Calculated properties

With HSE12s+SOC, we obtain for a (0 1 0)-oriented surface of Bi2O4Zn (C2/m, #12) (thickness t = 5.1 Å) (remark: doubtful: it includes the strain energy of another functional's geometry) a surface energy of 0.64 J/m².